Simulation summary

* Si–H bond oxidation in SiHF2-H by aqueous HO2⁻, 3 further explicit waters, etchant at 1 mol/L, multistep oxidation: DLPNO-CCSD(T)/CBS//B3LYP-D4 plus ωB97M-V/SMD solvation (remark: this method missed its lab check) Gibbs energy of the fourth intermediate relative to the separated reactants (adduct, 25 °C) -44.9 kJ/mol, Gibbs energy of the fifth transition state relative to the separated reactants (H-O forms, Si-H breaks, O-O breaks and H transfer, 25 °C) 10.8 kJ/mol, Gibbs energy of the product complex relative to the separated reactants (25 °C) -514.4 kJ/mol
* the reaction SiClOC(CH3)(CHC(CH3)(O))* → acac* + SiCl* on Co/Si-terminated CoSi2(110), acac: acetylacetonate: r²SCAN+rVV10//rev-vdW-DF2 (remark: the same calculation in rev-vdW-DF2 missed its lab check) activation barrier from the adsorbed reactant 0.75 eV
* third transition state in the aqueous cleavage of the Si-C bond of Si(OH)F2-CH2SiH3 (a cluster model of SiC or SiCO) by HF2⁻, 3 further explicit waters, etchant at 1 mol/L, associative path; at this point: Si-F forms: B3LYP-D4/C-PCM Si-C distance (bond to the leaving group) 1.870 Å, magnitude of the imaginary frequency 116 cm-1, Si-F distance (forming bond) 2.538 Å, angle between the forming bond and the bond to the leaving group 78 degrees
* Si(100)-(2×1):Cl with one Cl per dimer atom, reaction Cl* + B2H6 → H* + B2H5Cl, 1.18 nm² cell, gas at 10 Pa: transition-state theory on r²SCAN+rVV10 (remark: this method missed its lab check on sticking probabilities) Arrhenius activation energy of the reaction from the adsorbed state (250 °C) 1.80 eV, log10 of the prefactor of the reaction from the adsorbed state in s⁻¹ (250 °C) 11.2, log10 of the rate constant of the reaction from the adsorbed state in s⁻¹ (250 °C) -6.2, log10 of the reverse rate constant in s⁻¹ (250 °C) -3.9, log10 of the reaction probability per collision (250 °C) -19.6